triclinic C6H18N4O7S2 (P-1, no. 2) | r2SCAN+rVV10 | energy separation ΔE to the next valence band: 0.03 eV
BaMn(SeO4)2 (R-3) | r2SCAN+U | net magnetization: 0.34 T
rhombohedral La7CoCl12 (R-3, no. 148) | r2SCAN+rVV10 | shortest La–Co distance: 2.75 angstrom | shortest La–Cl distance: 2.82 angstrom
tetragonal LaRu2Zn2B (P4/mmm, no. 123) | r²SCAN | density of states at the Fermi level: 0.44 per eV per atom
tetragonal Gd5Au2Sb (I4/mcm, no. 140) | r²SCAN | total magnetic moment per atom: 5.04 μ_B/atom
monoclinic K2Tl3AgBr6 (C2/m, no. 12) | r2SCAN+rVV10 | average Bader volume per K atom: 21.2 Å^3 | average Bader volume per Tl atom: 32.9 Å^3 | average Bader volume per Ag atom: 21.5 Å^3 | average Bader volume per Br atom: 38.8 Å^3
orthorhombic La4InN (Cmcm, no. 63) | r²SCAN | imaginary part of the interband dielectric function at 0.5 eV: 53 | imaginary part of the interband dielectric function at 0.75 eV: 37 | imaginary part of the interband dielectric function at 1 eV: 30 | imaginary part of the interband dielectric function at 1.25 eV: 25 | imaginary part of the interband dielectric function at 1.5 eV: 27 | imaginary part of the interband dielectric function at 2 eV: 18
tetragonal Ba2Sr (I4/mmm, no. 139) | r²SCAN | plasma energy: 1.91 eV | rms Fermi velocity ⟨v_F²⟩^(1/2): 3.47 ×10⁵ m/s | resistivity–mean free path product (ρλ): 50.4 ×10⁻¹⁶ Ω m² | lowest plasma frequency ωp: 1.69 eV | largest principal plasma frequency: 2.28 eV | ρ × λ (best axis): 36.6 ×10⁻¹⁶ Ω m²